Computed values

1. BaMgAg (space group I4/mmm, tetragonal), (100)-oriented surface, 9.4 Å thick film: HSE06 (remark: doubtful: it includes the strain energy of another functional's geometry) surface energy 0.5 J/m2
2. ZrMoO4 (space group I41/amd, tetragonal): GGA-PBEsol elastic Debye temperature 666.1 K
3. ZrO2 (space group C2/m, monoclinic), (010)-oriented surface, 11.8 Å thick film: GGA-PBEsol computed band gap 3.8 eV [experiment: bulk ZrO2 (phase not stated): band gap 5.8 eV (indirect)]
4. Hf6PtAl2 (space group P-62m, hexagonal): HSE03 density of states within about 0.4 eV of the Fermi level 0.661 states/eV per atom
5. Nb6CoRh (space group Pm-3): BEEF-vdW density of states within about 0.4 eV of the Fermi level 1.022 states/eV per atom, energy of mixing from Nb3Rh and Nb3Co in the Pm-3n structure 3.686 meV/atom
6. Ag2GeTe3 (space group Cmc21, orthorhombic): HSE06 volume 32 Å³/atom
7. HfSn2Se6 (space group P-31m, trigonal), isolated sheet, layer number N = 1: HSE06+D3 mean distance to the nearest neighbour 2.694 Å, height between the outermost atoms 3.129 Å, lattice constant a 6.590 Å
8. Mg2Ti4CN (space group P-3m1, trigonal): GGA-PBEsol bulk modulus 107 GPa
9. CsFeI3 (space group C2/m, monoclinic): SevenNet-l3i5 (machine-learned potential) volume 49 Å³/atom
10. Sr2RhGa (space group R3m, rhombohedral): r²SCAN formation energy -0.5 eV/atom
11. V4Ru3Co (space group P4/mmm, tetragonal): GGA-PBEsol density of states within about 0.4 eV of the Fermi level 1.421 states/eV per atom, spin polarisation near the Fermi level -4.24 %, largest spin moment on one atom 0.949 μB
12. Li3NbO4 (space group Pmn21, orthorhombic), (110)-oriented surface, 8.5 Å thick film: HSE06 computed smallest direct gap 6.654 eV
13. Ga4Al2AsSb5 (space group C2, monoclinic), (100)-oriented surface, 6.4 Å thick film: GGA-PBEsol work function 4.8 eV
14. Ca2ZnCu11Ge4 (space group I4/mmm, tetragonal): PET-OMat-S (machine-learned potential) formation energy -0.2 eV/atom
15. Mn8FeCoPt6 (space group Fmmm, orthorhombic): PET-OMat-S (machine-learned potential) (remark: not the ground state) volume 14 Å³/atom
16. Ni2InTaO6 (space group R3, rhombohedral), N_{O} (site 1 of 2), substitution level 1/24: r²SCAN (remark: doubtful) computed widest gap near the Fermi level 1.217 eV
17. Zr5Pb3As (space group P63/mcm, hexagonal), neutral V_{Zr} (8-fold site), 36 atoms per supercell: r²SCAN density of states within about 0.4 eV of the Fermi level 0.556 states/eV per atom
18. Ba2ZnIn (space group I4/mmm, tetragonal): GGA-PBEsol bulk modulus 26 GPa
19. VMo2O8 (space group P-3m1, trigonal): vdW-DF2 magnetic moment 0.1 μB/atom
20. Li2AuSn2 (space group I41/amd, tetragonal), (001)-oriented surface, 4.9 Å thick film: GGA-PBEsol computed band gap 0.0 eV
21. MgNiO3 (space group Pnma, orthorhombic), (100)-oriented surface, 7.7 Å thick film: GGA-PBEsol surface energy 1.5 J/m2
22. AlBAs2 (space group P-4m2), (100) surface, 12.8 Å film: r²SCAN ionization potential 4.8 eV
23. PtAlO4 (space group I41md, tetragonal), S_{O} (next to 2 Al and 1 Pt), substitution level 1/16: AM05 density of states within about 0.4 eV of the Fermi level 0.431 states/eV per atom
24. NbTe2 (space group P-6m2, hexagonal), isolated sheet, layer number N = 1: rVV10 work function 5.1 eV
25. BaCeN2 (space group P63/mmc), neutral N interstitial, 32-atom cell, from the pure elements: MS1 (remark: doubtful: it includes the strain energy of another functional's geometry) formation energy 1.0 eV
26. InSn (space group P-6m2, hexagonal), (11-20)-oriented surface, 4.9 Å thick film: rVV10 (remark: doubtful: the cells may differ in a second way, such as a distortion that only some of them made, so their differences needn't come from the stated change) work function 4.1 eV
27. YNiZn3 (space group P21/m, monoclinic), (010)-oriented surface, 6.0 Å thick film: HSE12s density of states within about 0.2 eV of the Fermi level 0.408 states/eV per atom
28. HfAgCu (space group P4/mmm, tetragonal): MACE-MPA-0 (machine-learned potential) shear modulus (Hill average) 34.38 GPa, Young's modulus (Hill average) 94.40 GPa, elastic constant C11 135.0 GPa, elastic constant C12 119.9 GPa, elastic constant C13 106.3 GPa, elastic constant C33 184.2 GPa
29. Y3Pd2Ga3Ge (space group P-62m, hexagonal): PET-OMat-S (machine-learned potential) bulk modulus 79 GPa
30. CsHgAlF6 (space group P312, trigonal), neutral H_{i}, 27-atom supercell, referenced to the pure elements: r2SCAN+D3(BJ)-ATM (remark: doubtful: it includes the strain energy of another functional's geometry) formation energy 0.3 eV
31. Ga6As4PSb (space group P1): MACE-MPA-0 (machine-learned potential) formation energy -0.2 eV/atom
32. V6CrOs3Ru2 (space group Immm): GGA-PBEsol density of states within about 0.4 eV of the Fermi level 1.073 states/eV per atom, shear modulus (Hill average) 124.7 GPa, Young's modulus (Hill average) 327.5 GPa, highest zone-centre vibration of the computed cell 305.2 cm⁻¹, energy of mixing from V6CrRu5 and V6CrOs5 in the Immm structure -11.29 meV/atom, Poisson's ratio (Hill average) 0.313